DFT results

| compound | symmetry | system | method | result | experiment |
|---|---|---|---|---|---|
| A15 V3As | Pm-3n | - | HSEsol | calculated energy band gap 0.0 eV | band gap = 0 eV (A15, a metal, no gap) |
| AlNbO4 (aluminium niobate) | #119 | (001)-plane biaxial strain: +2%, cell clamped out of plane | PET-OMat-S (machine-learned potential) | total energy per atom referenced to zero strain 12.43 meV per atom; mean in-plane normal stress in the tension-positive convention 8.014 GPa | - |